At the ωB97M(2)//PBE0-D3(BJ) level, the gas-phase reaction In(iPr-amd) + H2O → In(OH) + HiPr-amd (iPr-amd: N,N'-diisopropylacetamidinato) (remark: not checked against measurements) shows a ΔH_rxn at 298 K of 19.1 kJ mol⁻¹.

At the B3LYP-D4/C-PCM with 12 explicit outer waters level, aqueous [WO2F(OH)(H2O)2] (octahedral, singlet) shows an av. W–F bond distance of 1.927 Å, a W–oxo bond length (avg.) of 1.746 Å, a mean W–OH bond distance of 1.917 Å, an average W–OH₂ bond length of 2.278 Å, a nHB donated to outer-shell waters of 5 and a nHB accepted from outer-shell waters of 6.

At the rev-vdW-DF2//r²SCAN+rVV10 level, the reaction SiH3CH3(g) → SiH2CH3* + H* (dissociative adsorption; SiH2CH3 goes to the Ge atom and H to the Si atom) at two bonded surface atoms (bare Si and bare Ge) on otherwise H-passivated Si(110) surface (1.25 nm² simulation cell) (remark: r2SCAN+rVV10 missed its lab check on barriers) shows a transition-state energy relative to the adsorbed state of 0.54 eV, an ETS − E(separated reactants) of 0.07 eV, a reverse activation barrier Ea(rev) of 1.89 eV and an overall energy barrier (largest rise from any state to a later one) of 0.54 eV.

At the r²SCAN-D4//ωB97X-D3(BJ) level, gaseous HfH(NMe2) (name: (dimethylamido)hydridohafnium) (remark: the spin-orbit correction may lower a closed shell slightly too much) shows a singlet–triplet splitting ΔEST (triplet minus singlet, no ZPE) of 0.27 eV.

According to ωB97M-V//ωB97X-D3(BJ), the gas-phase dissociation SbBr3⁻ → SbBr2⁻ + Br (remark: not checked against measurements; a ground state's spin is unsure) has a dissociation energy at 0 K of 2.73 eV.

According to ωB97M-V//ωB97X-D3(BJ), the gas-phase dissociative ionization e⁻ + GaHBr2 → GaBr2 + H⁺ + 2 e⁻ (remark: not checked against measurements) has a 0 K thermochemical threshold energy of 16.61 eV.

At the B3LYP-D4/C-PCM level, the first intermediate in the aqueous cleavage of the Si-N bond of SiF3-N(SiH3)2 (a cluster model of silicon nitride) by H3PO4 with H3O⁺ (3 further explicit waters, etchant at 1 mol/L, its parts already together, associative path; at this point: adduct) shows a Si–N(leaving group) distance of 1.722 Å, a Si–O distance to the incoming group of 1.820 Å and a ∠(new ligand–central atom–leaving group) of 91 degrees.

According to r²SCAN+rVV10, the reaction Si-N + NH3 → Si-NH2 + H-N of one molecule with one Si-N bond in a-Hf₂Si₂O₅N₂ (at one 1.78 Å bond picked for a low transition state, with the attacked Si bonded to 2 O and 2 N, and the leaving N to 1 Si and 3 Hf at angles of 98°, 112° and 136° to the bond, before the molecule comes) (remark: a learned potential made the glass) has a net Bader charge of the silicon atom under attack of 3.15 e and a Bader charge on the leaving N atom of -1.98 e.